DFT results

an O vacancy near the interface of SiO2 on Si(001) (model 3), 0.1 Å into the amorphous SiO2 from interface 1, total charge 0, reaction: Si-Si + H2O → Si-OH + H-Si
functional: RPBE
remark: one path at one site in one model; not checked against measurements
energy of the initial state relative to the neutral site alone and H2O in the gas: 0.94 eV
energy of the transition state relative to the neutral site alone and H2O in the gas: 2.64 eV
energy of the final state relative to the neutral site alone and H2O in the gas: 0.47 eV

ordinary Si-O bond near the o-phase HfO2(100)/a-SiO2 interface, 0.6 Å into the amorphous SiO2 from interface 1, total charge 0, reaction: among the atoms of Si-O + H2O, a step that breaks Hf-O, Hf-O and O-H and forms Hf-O and O-H
functional: DFT-r2SCAN
remark: one path at one site in one model; not checked against measurements
energy of the initial state relative to the neutral site alone and H2O in the gas: -1.08 eV
energy of the final state relative to the neutral site alone and H2O in the gas: 0.43 eV

O vacancy near the HfO2/SiO2/Si0.5Ge0.5(001) interface (Si0.5Ge0.5 strained to Si), 0.3 Å into the Si0.5Ge0.5 from interface 1, the upper (001) face of Si0.5Ge0.5 against SiO2, total charge 0, reaction: Si-Si + H2O → Si-OH + H-Si
functional: r2SCAN+rVV10
remark: one path at one site in one model; not checked against measurements
energy of the initial state relative to the neutral site alone and H2O in the gas: -1.84 eV
energy of the transition state relative to the neutral site alone and H2O in the gas: 1.37 eV
energy of the final state relative to the neutral site alone and H2O in the gas: -0.23 eV

O vacancy near the interface of SiO2 on Si0.75Ge0.25(001) strained to Si, 0.9 Å into the Si0.75Ge0.25 from interface 1, total charge 0, reaction: Si-Si + H2O → Si-OH + H-Si
functional: DFT-r2SCAN
remark: one path at one site in one model; the bonds that change differ from those named; the reactants have a lower arrangement; not checked against measurements
energy of the initial state relative to the neutral site alone and H2O in the gas: -0.10 eV

regular Si–O bond near the SiO2/GaN(1-100) interface, 1.3 Å into the amorphous SiO2 from interface 1, total charge 0, reaction: Si-O + H2O → Si-OH + H-O
functional: RPBE
remark: one path at one site in one model; the bonds that change differ from those named; may include a change elsewhere in the stack; not checked against measurements
energy of the initial state relative to the neutral site alone and H2O in the gas: 0.57 eV
energy of the transition state relative to the neutral site alone and H2O in the gas: 2.71 eV
energy of the final state relative to the neutral site alone and H2O in the gas: 0.71 eV